{"compound": "β-ZrF4 (100) surface", "system": "top Zr atom (originally bonded to 6 F) carrying 3 CH3COO (the surface has 3 F fewer), lateral cell area of 1.54 nm²", "method": "r2SCAN+rVV10", "Bader charge q of the zirconium atom [e]": 2.89, "combined Bader charge of the ligands [e]": -1.90, "outward displacement Δz of the zirconium atom [Å]": 0.05, "shortest bond distance from the Zr atom to the surface [Å]": 2.08, "number of remaining Zr–surface bonds": 5}
{"compound": "β-ZrF4(100) with one ZrF4 adunit", "system": "added Zr atom (originally bonded to 6 F) carrying 2 PEt3, lateral cell area of 1.54 nm²", "method": "r2SCAN+rVV10", "remark": "a state may be metastable; crowded by its periodic images", "Bader charge q of the zirconium atom [e]": 2.66, "combined Bader charge of the ligands [e]": 0.49, "outward displacement Δz of the zirconium atom [Å]": 0.45, "shortest bond distance from the Zr atom to the surface [Å]": 2.09, "number of remaining Zr–surface bonds": 3}
{"compound": "fluorinated monoclinic ZrO2(-111), with 18.0 F per nm²", "system": "top Zr atom (originally bonded to 6 F; already out on the surface, 6.4 Å from its lattice site) carrying 2 tfac (the surface has 2 F fewer; tfac = trifluoroacetylacetonate), in a rebuilt form of the surface, 1.33 nm² cell", "method": "r2SCAN+rVV10", "remark": "crowded by its periodic images; the surface has many rebuilt forms, and lower ones may exist; the surface is metastable, as it has a lower form", "Bader charge q of the zirconium atom [e]": 2.79, "combined Bader charge of the ligands [e]": -1.15, "outward displacement Δz of the zirconium atom [Å]": -0.08, "shortest bond distance from the Zr atom to the surface [Å]": 2.11, "number of remaining Zr–surface bonds": 3}